Computed values

With LDA, we obtain for a neutral Rb vacancy defect ($\mathrm{v_{Rb}}$) in vacancy-ordered double perovskite rubidium hexachlorozirconate (space group Fm-3m) (36-atom cell, chemical potentials of the pure elements) (remark: doubtful: it includes the strain energy of another functional's geometry) an E$_{f}$ of 5.6 eV. Calculations on a Lu substitutional on In ($\mathrm{Lu_{In}}$) in zinc-blende indium(III) phosphide (1 out of 16) with HSE06 yield an energy of substitution of -1.4 eV. With HSE12s, we obtain for a sheet of LaFAt2 (space group R3m) (4 layers) a computed smallest direct gap of 3.099 eV. With r²SCAN, we obtain for CdCsLiTe$_{2}$ (space group I-4m2) a V/N of 34 A^3/atom. Calculations on InNi$_{4}$Pd$_{2}$Sn (space group Amm2) with GGA-PBEsol yield a formation energy from the elements of -0.2 eV/atom. With r2SCAN0, we obtain for an As substitutional on Al ($\mathrm{As_{Al}}$) in tetracalcium trialuminate (space group I-43m) (with 16.7% arsenic) a computed maximum gap around the Fermi energy of 5.687 eV and a computed energy gap between occupied and unoccupied states of 5.687 eV. Calculations on a neutral Mo vacancy (8-fold site) in V4Mo3Fe (space group P4/mmm) (32-atom cell, from the pure elements) with r²SCAN (remark: doubtful) yield an E$_{f}$ of 3.7 eV. With GGA-PBEsol, we obtain for AgZnPS2O2 (space group C2) a computed E$_{g}$ of 1.9 eV. With LDA, we obtain for a Ni substitutional on Pd ($\mathrm{Ni_{Pd}}$) in Al$_{9}$BaPd$_{2}$ (space group P6/mmm) (1 out of 4) a DOS within ~0.4 eV of E$_{F}$ of 0.346 states/eV per atom. Calculations on the (10-10) surface of Zr3IrGa5 (space group P-62m) (23.0 Å film) with GGA-PBEsol yield a DOS within ~0.2 eV of E$_{F}$ of 0.377 states/eV per atom. With vdW-DF3-opt1, we obtain for a Cu substitutional on Rh ($\mathrm{Cu_{Rh}}$) in AuRhZr (space group I4mm) (1 out of 9) (remark: doubtful: it includes the strain energy of another functional's geometry) an energy of substitution of 0.3 eV. Calculations on Y3Sc2AlIn2N8 (space group P2/m) with r²SCAN (remark: doubtful: the cell and its end members may not have kept one structure) yield a mixing energy relative to Y$_{3}$Sc$_{3}$In$_{2}$N$_{8}$ and Y$_{3}$Al$_{3}$In$_{2}$N$_{8}$ in the P2/m structure of 14.09 meV atom⁻¹. With r²SCAN, we obtain for a Br substitutional on S ($\mathrm{Br_{S}}$) (next to 1 Pb, 3 Rb and 2 Th) in PbRb$_{2}$S$_{4}$Th (space group P2/m) (with 25% bromine) a length of lattice vector a of 7.664 Å, a unit-cell edge length b of 4.123 Å, a unit-cell edge length c of 8.162 Å, a mean dopant-site bond length (CN = 6) of 3.268 Å and a ΔV/V (per-atom volumes) of 2.070 %. With GGA-PBEsol, we obtain for the (10-10) surface of Cs3ClBr2 (space group P-3m1) (8.7 Å film) an ionization potential (IP) of 4.9 eV. Calculations on a thin (0001)-oriented layer of OSc$_{6}$Sn$_{2}$ (about 10 Å thick, orientation given in the ordered crystal's axes, with aluminum in place of the outermost scandium) with GGA-PBEsol yield a DOS within ~0.2 eV of E$_{F}$ of 0.761 states/eV per atom. Calculations on HfMn$_{4}$P$_{2}$ (space group P4$_{2}$/mnm) with PET-OMat-S (machine-learned potential) yield an arithmetic mean of the Voigt and Reuss shear moduli of 104.2 GPa, an E$_{VRH}$ of 264.4 GPa, an elastic constant C$_{11}$ of 280.1 GPa, an elastic constant C$_{12}$ of 149.4 GPa, an elastic constant C$_{13}$ of 127.1 GPa and an elastic constant C$_{33}$ of 349.1 GPa. Calculations on a Te substitutional on Br ($\mathrm{Te_{Br}}$) in BrHPbSe (space group C2/m) (1 out of 6) with optB88-vdW yield a total magnetization of the cell of 0.910 Bohr magnetons and a maximum spin magnetic moment on a single atom of 0.223 Bohr magnetons. With r²SCAN, we obtain for a Pt substitutional on Ir ($\mathrm{Pt_{Ir}}$) in AlCoIrTi (space group F-43m) (1 out of 8) a length of lattice vector a of 6.002 Å, a mean dopant-site bond length (CN = 8) of 2.621 Å and a ΔV/V (per-atom volumes) of 0.517 %. With r2SCAN+rVV10, we obtain for a sheet of MnSn2O2Cl2 (space group C2/m) (1 layer) (remark: not the ground state) a cleavage energy E$_{cl}$ of 0.3 J/m^2. Calculations on a Hf substitutional on Y ($\mathrm{Hf_{Y}}$) (14-fold site) in Ir$_{3}$Y$_{5}$ (space group P6$_{3}$/mcm) (1 out of 20) with MVS yield a DOS within ~0.4 eV of E$_{F}$ of 0.721 states/eV per atom. Calculations on a substitutional Si atom ($\mathrm{Si_{Co}}$) in β-cobalt (1 out of 27) with GGA-PBEsol (remark: doubtful) yield a total magnetization of the cell of 40.22 Bohr magnetons. Calculations on F$_{2}$NiPt(11-20) (space group R-3m) (7.0 Å thick) with HSE12 (remark: doubtful: this k-mesh is coarse for a metal) yield a WF of 4.4 eV. Calculations on a neutral Cu vacancy defect ($\mathrm{v_{Cu}}$) in AlCu$_{2}$InPt$_{2}$Ti$_{2}$ (space group P-4m2) (32-atom cell, chemical potentials of the pure elements) with LDA (remark: doubtful: it includes the strain energy of another functional's geometry) yield an E$_{f}$ of 0.3 eV. Calculations on Al$_{2}$GaPSb$_{2}$ (space group Imm2) with PET-OMAD-S+D3(BJ) (machine-learned potential) yield an arithmetic mean of the Voigt and Reuss shear moduli of 31.14 GPa, an E$_{VRH}$ of 80.16 GPa, a ν$_{H}$ of 0.287, a H$_{V}$ (empirical estimate) of 4.702 GPa, a polycrystalline longitudinal sound velocity of 4.855 km s⁻¹ and a speed of sound (shear waves, polycrystal) of 2.653 km s⁻¹. With r²SCAN, we obtain for a Sn substitutional on In ($\mathrm{Sn_{In}}$) in InIr$_{2}$Nb$_{2}$ (space group P4/mbm) (1 out of 6) an energy of substitution of 0.2 eV. With AM05, we obtain for La$_{6}$PSb$_{5}$ (space group C2/m) a DOS within ~0.4 eV of E$_{F}$ of 0.221 states/eV per atom. Calculations on hexagonal zirconium monoxide with r²SCAN (remark: doubtful: the average over energy may be far from the value at the Fermi level itself, and can even change the other way) yield a DOS within ~0.4 eV of E$_{F}$ of 0.051 states/eV per atom. With PBEsol+SOC, we obtain for Fe substituting for Zn in stannite Cu2ZnGeSe4 (space group I-42m) (1 in 4) a total magnetization of the cell of 3.951 Bohr magnetons, a maximum spin magnetic moment on a single atom of 3.104 Bohr magnetons and a highest atom-resolved orbital moment m$_{L}$ in absolute value of 0.063 Bohr magnetons. With GGA-PBEsol, we obtain for SbScY (space group P4/nmm) a lowest optical-branch frequency at the BZ center (negative for an imaginary mode) of 83.96 cm-1. Calculations on FeGeRh$_{2}$ (space group I4/mmm) with GGA-PBEsol yield a V/N of 13 A^3/atom. With r2SCAN+SOC, we obtain for Nb$_{5}$Te$_{4}$(101) (space group I4/m) (13.7 Å thick) a WF of 4.0 eV. With OFR2, we obtain for Al$_{5}$CoCu$_{4}$(010) (space group C2/m) (8.0 Å thick) (remark: doubtful) a DOS within ~0.2 eV of E$_{F}$ of 0.466 states/eV per atom.